Formula; Symmetry; System; Method; Remark; Result
(0001) surface of β-Si3N4 covered with 6.0 F/nm² and 6.0 NH/nm²; -; "etch step (*N)SiF3 + *Si-F → *N-*Si + SiF4(g), where the two that stay were already bonded before the step (SiF4 leaving, with a neighbour's F; once the site has reacted with 2 HF), 1.50 nm^2 surface supercell"; ωB97M-V//r2SCAN+rVV10; "not checked against measurements; the product is barely a minimum"; reaction energy with the adsorbed products as the final state 2.77 eV
an adlayer of atomic Cl on Si-terminated HfSi(210) (axes b < c < a); -; 1.07 nm² cell; optB88-vdW//rev-vdW-DF2; "not checked against measurements; at best metastable in rev-vdW-DF2; may be far too high, as forms that rebuild the surface were set aside"; integral formation energy per adsorbate at 13.1 nm⁻², referred to gaseous Cl2 -1.44 eV
reaction MoHF3(g) → MoHF2(g) + F(g); -; -; PBE0-D3(BJ)//ωB97X-D3(BJ); not checked against measurements; bond cleavage energy at 0 K 5.10 eV
amorphous gallium-zinc oxide (1:2 Ga:Zn); -; "Zn atom (bonded to 3 O; to 4 O without the defect; 2.43 Å from the defect) at an O vacancy holding one H (charge +1; as H on metal; the missing O was bonded to 1 Ga and 3 Zn; nearest metals Ga at 1.8 Å, Zn at 1.9 Å, Zn at 2.4 Å, Zn at 3.0 Å and Zn at 3.2 Å)"; HSE06 on r2SCAN geometries; "such values missed their lab check; a learned potential made the glass"; ⁶⁷Zn quadrupole coupling C_Q (eQV_zz/h) 52.8 MHz
the reaction CCCCC* → CCCC* + C* on Mo(321); -; -; r2SCAN+rVV10//rev-vdW-DF2; the same calculation in rev-vdW-DF2 missed its lab check; activation energy from the adsorbed reactant 0.75 eV
Ge(100)-(2×1), with one H on each dimer atom; -; reaction Ge-H* + SiH3Me → Ge-SiH2Me* + H2 (SiH3Me = methylsilane), 1.28 nm² cell, gas at 10 Pa; transition-state theory on ωB97M-V//r2SCAN+rVV10; "not checked against measurements; other bonds change too"; log10 of the desorption rate constant of the gaseous product in s⁻¹ at 250 °C 12.5
(111) face of silicon with all top-layer atoms singly terminated by OH; -; etch step (*Si)3Si(OH) + HBr(g) → (*Si)3SiBr + H2O(g) (HBr replacing OH), supercell cross-section 1.15 nm²; r2SCAN+rVV10; the saddle covers only a later part of the step; "dipole change Δμ per cell along the outward surface normal (TS minus starting surface) -0.28 e Å; Hirshfeld charge at the saddle point on the Si atom taking part in the reaction 0.15 e; Hirshfeld charge at the saddle point on the O atom taking part in the reaction -0.17 e; Hirshfeld charge at the saddle point on the Br atom taking part in the reaction -0.19 e; Hirshfeld charge at the saddle point on the H atom taking part in the reaction 0.14 e"
monoclinic P21/c HfO2 doped with 6.25% Ce on the cation sites; -; epitaxial constraint: polar phase (001), biaxial strain -3%, orientation of lowest energy for this phase, 1 SQS, Hf30Ce2O64; r2SCAN meta-GGA; not checked against measurements; "mean static dielectric constant at fixed strain 17.7; static ε^S_33 in the film frame, long axis along the normal and twofold axis in the plane 15.4; ⟨ε_∞⟩ 4.71; smallest principal static relative permittivity, strain-clamped 15.0; intermediate principal component of the static permittivity tensor (clamped) 18.4; highest principal static relative permittivity at constant strain 19.7"
OH-terminated amorphous Al2O3 (7.2 OH nm⁻²); -; "H2 adsorbed on a full inhibitor layer of trichloro(propyl)silane (bound by Si(nPr)Cl3 + H* → SiC3H7Cl2* + HCl; 2.7 per nm²), 1.11 nm² periodic slab, gas held at 10 Pa"; transition-state theory on ωB97M-V//r2SCAN+rVV10; "r2SCAN+rVV10 missed its lab check on layers' densities and losses; one patch of a glass that a learned potential made; the slab has a lower form"; base-10 logarithm of the equilibrium fractional coverage of the intact adsorbate at 250 °C, without reactions -7.0
gas-phase ion-pair dissociation e⁻ + WO2Cl → WO2⁺ + Cl⁻ + e⁻; -; -; CCSD(T)//ωB97X-D3(BJ); "not checked against measurements; some of this molecule's thresholds have a large triples correction"; thermochemical threshold at 0 K 9.92 eV
M-phase (P21/c) Hf0.5Zr0.5O2 (111) film with 8 layers of metal ions and vacuum on both sides; -; alternate-plane Hf/Zr ordering, with in-plane lattice relaxation, areas of the bulk-truncated slab, bare surfaces; r2SCAN+rVV10; not checked against measurements; "surface energy per unit area (mean of both faces) 1.61 J/m²; energy with respect to the bulk monoclinic (P21/c) phase 307.3 meV per cation; abs(E_vac(top face) − E_vac(bottom face)) 0.03 eV"
an isolated pair of neutral Sc and Co atoms; -; lowest electronic state found, spin-unrestricted; scalar-relativistic r2SCAN; -; "total spin squared ⟨S²⟩ at an interatomic distance of 1.1 Å 0.00; total spin squared ⟨S²⟩ at an interatomic distance of 1.2 Å 0.00; total spin squared ⟨S²⟩ at an interatomic distance of 1.3 Å 0.00; total spin squared ⟨S²⟩ at an interatomic distance of 1.4 Å 0.01; total spin squared ⟨S²⟩ at an interatomic distance of 1.5 Å 0.01; total spin squared ⟨S²⟩ at an interatomic distance of 1.6 Å 0.00"
freestanding (001)-oriented film of GeO2 in the α-PbO2 structure (Pbcn, 4 cation layers thick); -; Miller indices referred to a 4.3 × 5.3 × 4.8 Å cell, clean surface; one-shot HSE06 on r2SCAN+rVV10 orbitals and geometries; "this method missed its lab check; it may have no barrier to the lower form; only metastable; the k-mesh can miss a band edge"; IP (bulk VBM, average of both sides) 9.53 eV
reaction [Cu(H2O)4]⁺ + C6H5N3 ⇌ [Cu(C6H5N3)(H2O)2]⁺ + 2 H2O in water; -; ligand, in any protonation state: benzotriazole; DLPNO-CCSD(T)/CBS//B3LYP-D4 plus ωB97M-V/SMD solvation with no outer waters; "the same calculation in ωB97M-V/SMD missed its lab check; the method's mean absolute error on like measurements is 9.5 log units"; log K for binding at 25 °C 7.6
gas-phase DEA channel TeCl(NCO) + e⁻ → TeCl⁻ + NCO; -; -; r2SCAN-D4//ωB97X-D3(BJ); not checked against measurements; thermochemical threshold at 0 K 0.15 eV
reaction Rh(EtCp)* → Rh(cyclo[C(CHCH3)CHCHCHCH])* + H* on Rh(211); -; -; harmonic transition-state theory on r2SCAN+rVV10//rev-vdW-DF2; "the same calculation in rev-vdW-DF2 missed its lab check on barriers; the slab's lower magnetic state isn't used"; "log10 of the forward rate constant in s⁻¹ at 200 °C 8.2; log10 of the forward rate constant in s⁻¹ at 300 °C 9.0; log10 of the forward rate constant in s⁻¹ at 400 °C 9.6; log10 of the reverse rate coefficient in s⁻¹ per surface site at 300 °C, for unit coverages of the reacting species 4.3"
methylated amorphous SiO2 (a model of SiOCH), with 2.8 Si-CH3 and 1.4 OH per nm²; -; "TaCl5 adsorbed on a full inhibitor layer of (dimethylamino)trimethylsilane (bound by SiMe3(NMe2) + H* → SiC3H9* + C2H7N; 0.7 per nm²), 1.45 nm² cell, gas at 10 Pa"; transition-state theory on r2SCAN+rVV10; "not checked against measurements; one patch of a glass that a learned potential made; the slab may have a lower form; with estimated vibrations"; base-10 logarithm of the equilibrium fractional coverage of the intact adsorbate at 400 °C, without reactions -9.9
gas-phase reaction PF5 → PF4 + F; -; -; a collision-limit estimate on r2SCAN-D4//PBE0-D3(BJ); not checked against measurements; "log10 of the upper-bound first-order rate constant (s⁻¹) in the high-pressure limit at 200 °C -39.8; log10 of the upper-bound first-order rate constant (s⁻¹) in the high-pressure limit at 300 °C -29.7; log10 of the upper-bound first-order rate constant (s⁻¹) in the high-pressure limit at 400 °C -22.5"
free-standing (0001) film of 12 cation layers cut from layered hexagonal (P63/mmc) AlN; -; Miller indices referred to a 3.3 × 3.3 × 4.1 Å cell, clean surface; r2SCAN+rVV10; not checked against measurements; "cation layer 1–2 spacing (surface layer = 1, avg. of both sides) 2.001 Å; cation layer 2–3 spacing (surface layer = 1, avg. of both sides) 2.072 Å; cation layer 3–4 spacing (surface layer = 1, avg. of both sides) 2.058 Å; cation layer 4–5 spacing (surface layer = 1, avg. of both sides) 2.060 Å; cation layer 5–6 spacing (surface layer = 1, avg. of both sides) 2.059 Å; cation layer 6–7 spacing (surface layer = 1, avg. of both sides) 2.059 Å"
amorphous hydrogenated silicon carbonitride (a-SiCN:H) containing 21 at.% hydrogen (Si46N32C26H28 model); -; one Ne atom, site: bottleneck of one cell, ring atoms: 8 Si, 4 C, 4 N, center to nearest atom of undisturbed glass: 1.64 Å, closest contact: Ne–H 1.97 Å; r2SCAN on r2SCAN+rVV10 geometries; "not checked against measurements; the glass is a bond-switching model; the top is approximate, as no saddle converged"; "E_TS − E_gas for permeation (TS: highest point of the easiest path through the glass, gas: free-gas reference state) 0.82 eV; overall diffusion barrier along the optimal minimum-energy path (MEP) through the glass, referenced to the lowest-energy site 0.88 eV"
tungsten atom replacing aluminum at the Σ3 [1-10](112) symmetric tilt grain boundary in NiAl of CsCl type; -; one solute per 0.80 nm² of boundary area; GGA-PBEsol; not checked against measurements; ΔE_seg for the lowest-energy segregation site, bulk NiAl substitutional reference (negative = attractive) -0.13 eV
La-substituted wurtzite AlN (8.33% cation-site substitution); -; (0001) film, +1% epitaxial strain, one Al44La4N48 SQS supercell, single-domain state; GGA-PBEsol; the same calculation in r2SCAN+rVV10 missed its lab check; effective thin-film piezoelectric coefficient d33,f (substrate-clamped, along the surface normal) 6.31 pm/V
isolated neutral Sc–Br atom pair; -; in the lowest electronic state located; scalar-relativistic r2SCAN; -; "HOMO energy at 2 Å -2.80 eV; HOMO energy at 2.2 Å -3.20 eV"
amorphous indium gallium zinc oxide with an atomic ratio of In:Ga:Zn = 3:1:1; -; "O atom (bonded to 3 In; to 3 In and 1 Ga without the defect; 1.75 Å from the defect) at interstitial H (charge -1; as a hydroxyl; nearest metals Ga at 2.5 Å, In at 2.7 Å, In at 3.0 Å, In at 3.0 Å and In at 3.3 Å)"; r2SCAN meta-GGA; "not checked against measurements; a learned potential made the glass; it may ionize in a larger cell; metals trap two of the electrons, and in HSE06 such forms are almost never as stable as charge +1; includes a lasting rearrangement of the glass; without the cell's charged background, about 0.2 eV higher per unit of positive charge; with the core hole its sign may differ"; "O 1s binding energy shift in the initial-state approximation, relative to the O mean in the pristine film -0.15 eV; change in the atom's initial-state O 1s binding energy on introducing the defect -0.93 eV"
isolated neutral Rh–In atom pair; -; collision: head-on, energy: CM frame, electronic state: lowest found; scalar-relativistic r2SCAN; not checked against measurements; "closest-approach distance at 1 eV 1.938 Å; closest-approach distance at 3 eV 1.852 Å; closest-approach distance at 10 eV 1.682 Å; closest-approach distance at 30 eV 1.472 Å; closest-approach distance at 100 eV 1.205 Å; closest-approach distance at 300 eV 0.949 Å"
OH-terminated amorphous HfO2 (6.7 OH nm⁻²); -; "reaction O-H* + Hf(NMe2)4 → O-Hf(NMe2)3* + HNMe2 (Hf(NMe2)4 = tetrakis(dimethylamido)hafnium) at a full inhibitor layer of bis(dimethylamino)dimethylsilane (bound by SiMe2(NMe2)2 + H* → SiC4H12N* + C2H7N; 1.7 per nm²), 1.19 nm² periodic slab, gas held at 10 Pa"; transition-state theory on HSE06-D3(BJ)//r2SCAN+rVV10; "not checked against measurements; from a constrained structure, not a true saddle; includes a rearrangement of the surface; one patch of a glass that a learned potential made; the top may be a constrained point on the way into the layer; with estimated vibrations"; "Arrhenius activation energy for reaction from the adsorbed state (250 °C) 1.19 eV; log10 of the rate constant from the adsorbed state in s⁻¹ at 250 °C -4.0; log k_b (base 10, backward reaction, s⁻¹) at 250 °C 0.1; log10 of the reaction probability at 250 °C -14.3"
TiSi2; Cmcm; Si self-interstitial (Si_i); RPBE + transition-state theory with r2SCAN vibrations; the same calculation in r2SCAN missed its lab check on diffusion in compounds; log10 D_d ∥ c (defect diffusivity in cm²/s, T = 300 °C) -9.6
S substituting for Al at the metastable form of the coincidence interface of Al-terminated θ-CuAl2(001) with N-terminated WC-type TaN(0001); -; lowest-energy site, one solute atom per 1.08 nm², 3:15 surface unit cell match, twist angle 15°, TaN strain 0.1% and -3.7%; r2SCAN meta-GGA; "an idealized interface, with no sites tried inside the TaN; the clean interface may be only metastable; a lower structure may exist"; "distance between the sulfur solute and its closest aluminum neighbor 2.32 Å; distance between the sulfur solute and its closest copper neighbor 2.34 Å; distance between the sulfur solute and its closest nitrogen neighbor 3.13 Å; Voronoi polyhedral volume of the S solute atom 15.7 Å³"
ruthenium thermal ALD on Ru(0001), metal precursor [RuCl2(CO)3]2, second reactant O2, third reactant NH3; -; doses: 10 Pa for 2 s then 100 Pa for 10 s then 100 Pa for 10 s, with 5 s purges; a mean-field microkinetic model on optB88-vdW//rev-vdW-DF2 (worse than guessing on published processes); "this model missed its lab check; the model has no sink for the precursor's carbon, so any that stays limits growth; unlimited, CVD-like growth from an endless supply of gas, with solid RuO2 favoured"; net GPC (Ru, 400 °C) 1.1 atoms/nm²
amorphous HfSiO4; -; reaction Si-O + H2 → Si-H + H-O of one molecule with one Si-O bond, at one 1.59 Å bond picked for a low transition state, with the attacked Si bonded to 4 O, and the leaving O to 1 Si and 1 Hf at an angle of 103° to the bond; r2SCAN+rVV10; "barely checked against measurements; a learned potential made the glass; probably about 0.2 eV too low, to judge by coupled cluster on molecules; the search is unsure in glasses with a metal; the attacked bond doesn't fully break"; "TS energy (relative to the isolated molecule and bare glass) 1.58 eV; activation energy E_a from the lowest-energy pre-reaction state at the bond 1.56 eV"
reactant adduct in the vapor-phase ligand-exchange step SiH3N(CH3)2 + AlI3 → SiH2IN(CH3)2 + AlHI2; -; multiplicity = 1; r2SCAN-D4//ωB97X-D3(BJ); not checked against measurements; enthalpy change from the free reactants at 298 K -132.9 kJ mol⁻¹
NH3 + cyclo-(OSiH2OSiH2OSiH2) → NH2SiH2OSiH2OSiH2OH transition state (gas phase); -; "singlet path; second reactant: a molecular model of a siloxane ring of three Si; surface modeled: silica"; ωB97X-D3(BJ); -; "modulus of the imaginary frequency ω‡ 313 cm^-1; overall charge on the first reactant's atoms by Hirshfeld (stockholder) partitioning 0.31 e"